Calculated properties

Task: estimate the ωB97M-V//r²SCAN+rVV10 result for the reaction Mo(CO)6 → Mo(CO)5* + CO at a full inhibitor layer of benzenethiol (bound by PhSH + NH2* → C6H5S* + NH3; 3.4 per nm²), less one molecule per cell, on non-crystalline Si₃N₄ with 4.3 surface NH₂ and 4.3 surface NH per square nanometer (lateral cell area: 1.16 nm²) (remark: not checked against measurements; its edge-sharing tetrahedra may be unusually reactive; one patch of a glass that a learned potential made; the slab has a lower form).
Answer: E(adsorbed products) − E(separated reactants) 0.02 eV and net reaction energy with reactants and products at infinite separation 0.13 eV

Task: estimate the optB88-vdW//rev-vdW-DF2 result for Ir(CH₂CHCHCH₂)_ads → Ir_ads + CH₂CHCHCH₂_ads on iridium (211) (remark: this method puts whole depositions too far uphill).
Answer: reaction energy relative to isolated adsorbed species, without coadsorbate interactions -0.06 eV

Q: What does optB88-vdW//r²SCAN+rVV10 give for the reaction Hf(NO3)4 → HfN4O12* (with its ring open) at a full inhibitor layer of aniline (bound by aniline → C6H6N* + ½ H2; 5.4 per nm²), less one molecule per cell, on clean Cu(111) (lateral cell area: 1.48 nm²) (remark: not checked against measurements)?
A: The E(adsorbed products) − E(separated reactants) is -0.40 eV.

Task: estimate the r²SCAN+rVV10//rev-vdW-DF2 result for the reaction Ni(Cp)* → Ni* + (Cp)* on Ni-terminated δ-Ni2Si(100) (axes b < a < c) (remark: this method puts whole depositions too far uphill).
Answer: reaction energy relative to isolated adsorbed species, without coadsorbate interactions 0.47 eV

Task: estimate the r²SCAN+rVV10 result for the reaction Si-O + HF → Si-F + H-O of one molecule with one Si-O bond in organosilicate glass (SiCOH) with one methyl group to each Si (modelled as Si22C22O33H66) (at one 1.64 Å bond picked for a low transition state, with the attacked Si bonded to 2 O and 2 C, and the leaving O to 2 Si at an angle of 137° to the bond) (remark: this method missed its lab check on reaction energies; the glass is a bond-switching model).
Answer: net reaction energy E_rxn (reference: molecule in vacuum and empty glass matrix, negative values favorable) -0.30 eV

Task: estimate the optB88-vdW//rev-vdW-DF2 result for the reaction Ni(CO)2* → Ni(CO)* + CO* on Si-terminated NiSi2(111) (remark: this method puts whole depositions too far uphill).
Answer: reaction energy relative to isolated adsorbed species, without coadsorbate interactions 0.51 eV

Task: estimate the r²SCAN+rVV10//rev-vdW-DF2 result for the reaction Ti(CH3CH(CH3)O)2* + H* → Ti(CH3CH(CH3)O)* + CH3CH(CH3)OH* on Si-terminated C49-TiSi2(021) (axes a < c < b) (remark: this method puts whole depositions too far uphill; the surface itself rearranges).
Answer: reaction energy relative to isolated adsorbed species, without coadsorbate interactions 1.30 eV

Q: What does optB88-vdW//r²SCAN+rVV10 give for the reaction O-H* + Ru(chd)(CO)3 → O-Ru(CO)3(chd·H)* (Ru(chd)(CO)3 = tricarbonyl(1,3-cyclohexadiene)ruthenium) on a-SiO₂ slab with 4.1 surface OH per nm² (lateral cell area: 1.45 nm²) (remark: not checked against measurements; one patch of a glass that a learned potential made; the slab has a lower form)?
A: The E(adsorbed products) − E(separated reactants) is -0.90 eV.